DFT results

HfTiSi (space group P4/nmm)
functional: r2SCAN meta-GGA
phonon-limited in-plane resistivity ρ$_{ab}$ at room temperature: 27.48 uOhm cm
phonon-limited electrical resistivity ρ$_c$ at room temperature: 65.28 uOhm cm
electron-phonon mass enhancement parameter λ: 0.443
electron mean free path at room temperature: 3.726 nm

Mg6SnAl (space group P4/mmm)
functional: r2SCAN meta-GGA
phonon-limited in-plane resistivity ρ$_{ab}$ at room temperature: 7.587 uOhm cm
phonon-limited electrical resistivity ρ$_c$ at room temperature: 8.261 uOhm cm
electron-phonon mass enhancement parameter λ: 0.381
electron mean free path at room temperature: 14.40 nm